Calculated properties

1. Ca3Al2Si3O12 (Ia-3d, No. 230): DFT-r2SCAN Al 3p PDOS per atom integrated over occupied states 0.7, occupied Al 3p band center relative to the valence band maximum -4.18 eV, Si 3p PDOS per atom integrated over occupied states 0.9, occupied Si 3p band center relative to the valence band maximum -3.96 eV, O 2p PDOS per atom integrated over occupied states 5.2, occupied O 2p band center relative to the valence band maximum -2.22 eV
2. RbVI3 (P63cm): r2SCAN+U+rVV10 Rb 4p PDOS per atom integrated over occupied states 6.0, occupied Rb 4p band center relative to the valence band maximum -10.92 eV, V 3d PDOS per atom integrated over occupied states 3.7, occupied V 3d band center relative to the valence band maximum -0.84 eV, I 5p PDOS per atom integrated over occupied states 5.5, occupied I 5p band center relative to the valence band maximum -2.20 eV